crystal & symmetry & case & theory & calculated band gap [eV] \\
\hline
trigonal In1 O3 Si1 & No. 162 & - & DFT-HSE06 & 3.3 \\
triclinic Ag6 Au2 Mn1 & No. 2 & [100] axis strained uniaxially by -1% & DFT-HSE06 & 0.0 \\